## Ba3InO4F in I4/mcm
PBEsol results
Hill-averaged shear modulus GH: 33.63 GPa
aggregate Young's modulus Y (VRH): 87.82 GPa
elastic stiffness constant C11: 110.2 GPa
elastic stiffness constant C12: 55.35 GPa
elastic stiffness constant C13: 51.95 GPa